Calculated properties

With r2SCAN+rVV10, we obtain for the reaction O-H* + O-Ta(NtBu)(NMe2)2* → (O)2Ta(NtBu)(NMe2)* + HNMe2 (later ligand exchange; following O-H* + Ta(NtBu)(NMe2)3 → O-Ta(NtBu)(NMe2)2* + HNMe2; the grafted Ta is bonded to one O of the surface) on amorphous SiO2 with 4.1 OH per nm² (1.45 nm² cell) (remark: one patch of a glass that a learned potential made) a highest occupied level of the slab relative to the vacuum level before the reaction of -5.56 eV, a slab LUMO energy relative to vacuum before the reaction step of -1.30 eV and a μz(TS) − μz(initial surface) per cell with z pointing out of the surface of 0.34 e Å.